First-principles data

At the RPBE level, cubic Si [No. 227] (under uniaxial tension along [100], all other stress components relaxed) shows a true tensile stress (at 1% tensile strain) of 1.22 GPa, a true tensile stress (at 2.5% tensile strain) of 3.12 GPa, a true tensile stress (at 5% tensile strain) of 6.35 GPa, a true tensile stress (at 7.5% tensile strain) of 9.61 GPa, a true tensile stress (at 10% tensile strain) of 12.8 GPa and a true tensile stress (at 12.5% tensile strain) of 15.9 GPa.

At the r²SCAN+rVV10 level, the ligand transfer F* + Hacac → acac* + HF, which hands acac to a top Al atom (originally bonded to 2 O and 2 F) on a-Al$_{2}$O$_{3}$ with 7.2 F/nm² (A = 1.11 nm² per surface cell) (remark: one patch of a glass that a learned potential made; the surface is metastable, as it has a lower form) shows a Bader charge of the reacting Al atom at the transition state of 2.62 e, a Bader charge of the reacting F atom at the transition state of -0.80 e, a Bader charge of the reacting H atom at the transition state of 0.69 e and a Bader charge of the reacting O atom at the transition state of -1.31 e.

According to LAK ΔSCF on r²SCAN geometries, an Al atom (bonded to 5 O at 1.82 to 2.02 Å; 4.6 Å into the amorphous Al2O3 from the electrode's outer plane) in a stack of W(110)/amorphous Al$_{2}$O$_{3}$/W(110) with an excess of 6.2 O atoms nm⁻² (remark: atoms' shifts narrowly missed their lab check; one small model of the interface; the stack has a lower, rebuilt form; the oxide's binding energies are probably too high) has a core-level Al 2p binding energy (from the Fermi level, calibrated to one measured line) of 76.12 eV.

According to HSE, an O vacancy with added N near the interface of orthorhombic Hf0.5Zr0.5O2(100) on amorphous SiO2 (in orthorhombic Hf$_{0.5}$Zr$_{0.5}$O$_{2}$, 0.7 Å from interface 1) (remark: one site in one model; its depth differs with its charge) has a net spin moment (charge state +4) of 1 μB, a length of the N atom's shortest bond, to O (charge state +4) of 1.27 Å, an intrinsic atomic orbital (IAO) charge of the N atom (charge state +4) of 0.10 e and a largest Hirshfeld spin of one atom, on N (charge state +4) of 0.48 μB.

At the DD-RSH-CAM level, a silicon interstitial in CuAu-ordered Ga$_{0.5}$Al$_{0.5}$As (chemically ordered alloy) (remark: a charge may not be stable; a lower state may be missing; the guest may have taken a host atom's site; this method missed its lab check) shows a transition level above valence band (+4/+2) of 0.22 eV and a transition level below conduction band (+4/+2) of 1.81 eV.

At the B3LYP-D4/C-PCM level, the second transition state in the aqueous oxidation of the Si-Ge bond of SiH(GeH3)(OH)-GeH3 (a cluster model of SiGe) by peracetic acid (3 further explicit waters, etchant at 1 mol/L, multistep oxidation; at this point: 2 H transfers) shows a Si-Ge distance (bond to the leaving group) of 2.400 Å and a magnitude of the imaginary frequency of 345 cm-1.

According to r²SCAN, I4/mmm Pt2Si(112) with one adsorbed O atom per cell (A = 137 Å² per surface cell) has a mean Pt-O bond length between added atoms and the substrate of 2.30 Å and a mean Si-O bond length between added atoms and the substrate of 1.62 Å.

According to r²SCAN+rVV10, hydroxylated monoclinic ZrO$_{2}$($\bar{1}$11), with 4.5 bridging OH per nm², after replacing 4.5 OH per nm² by Br (A = 1.33 nm² per surface cell) has a highest occupied level of the slab (relative to vacuum) of -7.16 eV and a lowest unoccupied level of the slab (relative to vacuum) of -3.79 eV.